How well do first-principles methods describe IrSi (P63/mmc)?

Lattice constant a. Calculations give 3.573 Å with r2SCAN. In the lab it is 3.963 Å (high-temperature, InNi2 type).

Lattice constant c. Calculations give 5.433 Å with r2SCAN. Experiment gives 5.126 Å (high-temperature, InNi2 type).